e + ReO3F → F + ReO3+ + 2e (dissociative ionization, gas phase) / ωB97M-V//ωB97X-D3(BJ) (remark: not checked against measurements) / thermochemical reaction threshold ΔE(0 K) 16.10 eV
I in place of one Si atom 4.5 Å below the Si-terminated IrSi(011) surface, axes b < a < c / rev-vdW-DF2 (remark: a whole plane shifted sideways, so it may depend on the slab's size) / height of the iodine atom over the uppermost atoms of the pristine surface -4.41 Å / Δr(I) relative to the lattice site 0.39 Å / distance between I and the closest Ir atom 2.59 Å / distance between I and the closest Si atom 3.03 Å / AIM atomic charge q_I 0.36 e / maximum displacement of the host atoms 0.62 Å
amorphous In-Zn oxide (In:Zn = 1:5), Zn atom (bonded to 4 O at 1.94 to 2.01 Å), defect-free, quenched sample 1 / LAK on r2SCAN geometries (remark: such values missed their lab check; a learned potential made the glass; the sign means little, as η is near 1) / ⁶⁷Zn C_Q 16.1 MHz
gas-phase reaction Si(tBu)F3 → SiHF3 + Me2C=CH2 / transition-state theory on ωB97M-V//PBE0-D3(BJ) (remark: not checked against measurements) / log10 k_uni (s⁻¹) in the high-pressure limit at 200 °C -24.7 / log10 k_uni (s⁻¹) in the high-pressure limit at 300 °C -18.1 / log10 k_uni (s⁻¹) in the high-pressure limit at 400 °C -13.4
zinc-blende SiGe, v_Ge–Sb_Si center, ordered-alloy cell, N↑ − N↓ equivalent to 1 μB with defect charge 0 and 0 μB with defect charge -1 / HISS (remark: the same atoms are lower as another defect; may be a broken-symmetry spin state; it has rearranged away from the named sites; a lower electronic state was found; the carrier changes its orbital on the way; a real capture probably passes through an excited state; one vibration describes it poorly; from an extrapolated curve; such barriers missed their lab check, and real ones can be far lower) / classical electron-capture energy barrier from the crossing of the configuration-coordinate curves, initial charge 0 0.16 eV
0.5 ML O(3-fold hollow)/Mo(110)-(2×1), surface Mo atom (bonded to O and 10 Mo, and to N of the adsorbate; 1.0 Å below the adsorbate-free surface's top heavy atom) beside the adsorbed product of the step SiMe3(NMe2) → SiMe3* + NMe2*, adsorption density 0.89 nm⁻² / r2SCAN on r2SCAN+rVV10 geometries (remark: the product may have lower forms) / ground-state q_Bader(Mo) 0.64 e / final-state partial charge on Mo from Bader analysis, including the charge of the core hole 0.19 e
aluminium in Fm-3m, Li on Al's site at the coherent twin boundary on (111), relative to the bulk site / r2SCAN (VASP) (remark: not checked against measurements) / segregation energy in a hexagonally stacked layer 0.0 Å from the fault centre 0.030 eV / segregation energy in a cubic-stacked layer 2.3 Å from the fault centre -0.029 eV / segregation energy in a cubic-stacked layer 4.6 Å from the fault centre 0.013 eV / segregation energy in a cubic-stacked layer 6.9 Å from the fault centre 0.006 eV
gas-phase dissociation Si(CH2tBu)Cl3⁺ → Si(CH2tBu)Cl2 + Cl⁺ / ωB97M-V//ωB97X-D3(BJ) (remark: not checked against measurements) / 0 K dissociation energy 8.00 eV
AlH2Br(a) → AlHBr(a) + H(a) on the W(110) facet / r2SCAN+rVV10//rev-vdW-DF2 (remark: the same calculation in rev-vdW-DF2 missed its lab check) / activation energy (E_a) relative to the adsorbed reactant state 0.01 eV / apparent activation barrier, referenced to the gas-phase reactant -3.88 eV
gaseous TeCl(SMe), name: chloro(methanethiolato)tellurium / ωB97M-V//ωB97X-D3(BJ) / Te-centred 5p character of the orbital holding the additional electron in the structurally relaxed anion 68 % / S-centred 3p character of the orbital holding the additional electron in the structurally relaxed anion 16 % / Cl-centred 3p character of the orbital holding the additional electron in the structurally relaxed anion 12 % / r_rms (added-electron orbital, anion at its optimized geometry) 2.1 Å
an adatom of Cl on free-standing monolayer 1T-ZrS2 / rev-vdW-DF2 (remark: such values missed their lab check) / transition level ε(+/-) measured from the VBM 0.38 eV / transition level ε(+/-) measured down from the CBM 0.76 eV / (+1/-1) transition level referenced to vacuum -6.21 eV
gallium(III) nitride, Sc_Ga / DFT-r2SCAN / nearest-neighbor Sc-N distance (charge state 0) 2.05 Å / off-centre displacement of the Sc atom at charge 0 0.04 Å
aqueous-phase [Co(C6H4O2)(H2O)4], octahedral, quartet, ligand bound by 2 phenolic O; ligand, in any protonation state: catecholate / ωB97M-V/SMD//B3LYP-D4 with 12 explicit outer waters / sum of IAO charges on the outer-shell water molecules 0.08 e
gas-phase dissociative ionization e⁻ + Si(tBu)Cl2 → Si(tBu)Cl + Cl⁺ + 2 e⁻ / CCSD(T)//ωB97X-D3(BJ) (remark: not checked against measurements) / thermochemical reaction threshold ΔE(0 K) 16.28 eV
crystalline InGaZnO4 (R3m) containing 7.7×10²⁰ cm⁻³ of substitutional Zr on 6.25% of the Ga positions, Ga and Zn on separate crystal planes, periodically arranged neutral dopants, cell fixed to the undoped r2SCAN one, spin-orbit interaction omitted / TASK on r2SCAN geometries (remark: the same calculation in HSE06 missed its lab check) / computed host band gap change from the same number of free electrons alone (jellium countercharge, no dopant atoms) -0.023 eV / optical gap widening in a charged cell of the undoped host with as many extra electrons and a uniform positive background 0.906 eV / optical mass of the pristine host at the same free-electron density with compensating jellium 0.399 m_0 / unscreened plasma energy ħω_p of the undoped host at the same electron density in jellium 1.63 eV
bare (111)-oriented copper surface, ordered monolayer of the phosphonic acid C8H19O3P (R-PO(OH)2 → RPO3H* + ½ H2, R = octyl), molecules packed at 3.64 per nm², 1 to a cell / BEEF-vdW on rev-vdW-DF2 geometries (remark: not checked against measurements) / energy change per molecule on reaction of the gas with the uncoated surface (negative if energy is released) -1.26 eV / bare-substrate work function 4.99 eV